Calculated properties

rev-vdW-DF2 run on Nb(110) with one Nb atom 2.2 Å below the surface replaced by Sn finished: vertical position of Sn above the clean surface's outermost atoms = -2.27 Å, deviation of the tin atom from the regular lattice position = 0.02 Å, shortest d(Sn–Nb) = 2.89 Å, Bader charge on Sn = -0.63 e, largest atomic displacement in the host lattice = 0.12 Å
rev-vdW-DF2 run on Rh(110) with one Rh atom 5.2 Å below the surface replaced by Sn (remark: run without spin, though it may be magnetic) finished: vertical position of Sn above the clean surface's outermost atoms = -5.23 Å, deviation of the tin atom from the regular lattice position = 0.00 Å, shortest d(Sn–Rh) = 2.69 Å, Bader charge on Sn = 0.87 e, largest atomic displacement in the host lattice = 0.12 Å